At the PBE level, Mg2BiI (space group R-3m) shows a calculated electronic band gap of 0.54 eV.

At the HSE06 level, RbTeO3 (space group Fm-3m) shows a calculated electronic band gap of 0.65 eV.

At the DD-r²SCANH with spin-orbit coupling level, Na2CuAs (space group Cmcm) shows a calculated electronic band gap of 1.37 eV.

According to r²SCAN+rVV10, Ga2I3 (space group R-3) has a calculated electronic band gap of 2.39 eV.

At the HSE06 level, Rb2Hf2O5 (space group C2/m) shows a calculated electronic band gap of 5.15 eV.

At the r2SCAN level, Mg6GaAl2 (space group P-62m) shows a calculated electronic band gap of 0.00 eV.

At the PBEsol level, Na2ZnGeS4 (space group C2) shows a calculated electronic band gap of 2.42 eV.

At the r²SCAN+rVV10 level, Sr4GeS5 (space group P2_1/m) shows a calculated electronic band gap of 1.05 eV.

According to HSE06, RbAsS2 (space group Cc) has a calculated electronic band gap of 2.76 eV.

At the HSE06 level, Ba3Au2O6 (space group C2/m) shows a calculated electronic band gap of 3.06 eV.

According to HSE06, Th2N2Se (space group P-3m1) has a calculated electronic band gap of 2.33 eV.

According to r2SCAN, Nb3PdAu (space group I4mm) has a calculated electronic band gap of 0.00 eV.

At the HSE06 level, SrCd2Br3Cl3 (space group P31m) shows a calculated electronic band gap of 4.42 eV.

According to r2SCAN, Li2Ba2MoO6 (space group R-3m) has a calculated electronic band gap of 2.64 eV.

According to HSE06, PbPd(CO3)2 (space group P-1) has a calculated electronic band gap of 3.39 eV.

At the r²SCAN+rVV10 level, SrSbSeF (space group P2_1/m) shows a calculated electronic band gap of 0.00 eV.

According to HSE06, Na2GeTeO6 (space group R3) has a calculated electronic band gap of 5.04 eV.

According to r2SCAN, YZnSn (space group P6_3/mmc) has a calculated electronic band gap of 0.00 eV.

At the HSE06 level, LuSF (space group R-3m) shows a calculated electronic band gap of 3.51 eV.

According to DD-r²SCANH with spin-orbit coupling, Sr5Mg6Hg4P10 (space group C2/m) has a calculated electronic band gap of 1.74 eV.

At the G0W0 with spin-orbit coupling level, LiSbSe2 (space group P-3m1) shows a calculated electronic band gap of 1.07 eV.

In experiments on KFeS2 (C2/c), the band gap is 0.35 eV. According to r2SCAN, KFeS2 (space group C2/c) has a calculated electronic band gap of 1.26 eV.

At the r2SCAN level, CsAc2CuSe3S (space group Cmcm) shows a calculated electronic band gap of 1.43 eV.

At the G0W0 with spin-orbit coupling level, Na2InAlTe4 (space group I-42m) shows a calculated electronic band gap of 2.03 eV.

At the r²SCAN+rVV10 level, BaMo2As2 (space group R-3) shows a calculated electronic band gap of 0.00 eV.

According to HSE06, Ge2SiO6 (space group C2) has a calculated electronic band gap of 6.07 eV.

According to HSE06, CsGa2OF5 (space group I4_1md) has a calculated electronic band gap of 5.10 eV.

According to HSE06, Pb2(CO3)(SeO3) (space group R3m) has a calculated electronic band gap of 4.49 eV.

At the HSE06 level, RbBaLuF6 (space group P312) shows a calculated electronic band gap of 8.27 eV.

At the HSE06 level, NaCl-type BaPo shows a calculated electronic band gap of 2.06 eV.

According to r²SCAN+rVV10, TlI3 (space group R-3m) has a calculated electronic band gap of 1.28 eV.

At the HSE06 level, Na3Cd2TaO6 (space group C2/m) shows a calculated electronic band gap of 3.77 eV.